DFT results

## barium lead iodide BaPbI [R-3m, no. 166]
r²SCAN+D3(BJ) results
calculated energy gap: 0.00 eV

## TiRuRhZn [P4mm], (110) surface, 4.3 Å film
HSE06 hybrid DFT results
work function Φ: 4.46 eV

## MnNiV2O7 [C2]
DFT (PBEsol) results
remark: not the ground state
total magnetic moment per atom: 0.63 μB/atom

## (110) intermetallic Pt4CuGa surface [C2/m, no. 12], 10.8 Å thick film
HISS results
calculated energy gap: 0.00 eV

## Bi2S3 [P-1], neutral S vacancy (2-fold site), 30-atom cell, Bi-rich
DFT (PBEsol) results
ΔE_f: 0.84 eV

## In5Al2SiSb6 [P1, no. 1], small pair separation
r2SCAN meta-GGA results
remark: doubtful
calculated max. energy gap near E_F: 0.585 eV

## intermetallic Sc2Cu2In [P4/mbm, no. 127]
optB86b-vdW results
electronic density of states near the Fermi level (within about 0.2 eV): 0.788 states/eV per atom

## intermetallic PdNi3 [R-3m, no. 166]
MEAM (force field) results
volume: 12.1 Å3/atom

## (101) Sr2Sb2Te surface [I4/mmm, no. 139], 12.5 Å thick film
HISS results
remark: doubtful: it includes the strain energy of another functional's geometry
E_surf: 0.32 J m-2

## MgCu3Ga2 [P63/mmc]
HSE06 hybrid DFT results
electronic density of states near the Fermi level (within about 0.4 eV): 0.238 states/eV per atom

## Mg2Cd2Se3Te [C2, no. 5], Sb_{Se} defect (site 2 of 2), substitution level 1/12
HSE06 hybrid DFT results
remark: doubtful: it includes the strain energy of another functional's geometry
substitution energy: 3.08 eV

## Mg2SiO4 [P-3m1, no. 164], Mo_{Si} defect, substitution level 1/6
r²SCAN+D3(BJ) results
substitution energy: 5.11 eV

## lanthanum scandium iron oxide LaScFe2O6 [R3, no. 146], neutral V_{La} defect, 40-atom host supercell
optPBE-vdW results
remark: doubtful: the moment doesn't fit the electron count, so bands are partly filled on this k-mesh
net spin magnetic moment per cell: 28.44 Bohr magnetons
largest atomic spin magnetic moment: 3.534 Bohr magnetons

## intermetallic CaPd6Bi [P4/mmm, no. 123]
r2SCAN meta-GGA results
electronic density of states near the Fermi level (within about 0.4 eV): 0.468 states/eV per atom

## iron rhodium sulfide FeRh2S4 [I41/amd, no. 141], Br_{S} defect, substitution level 1/16
MS-PBEl results
remark: doubtful
electronic density of states near the Fermi level (within about 0.4 eV): 0.450 states/eV per atom
electron spin polarization in an energy window around E_F: -5.76 %
net spin magnetic moment per cell: 3.952 Bohr magnetons
largest atomic spin magnetic moment: 2.003 Bohr magnetons

## (0001) intermetallic Mg2In7 surface [P-31m, no. 162], 14.6 Å thick film
HSE06 hybrid DFT results
calculated energy gap: 0.00 eV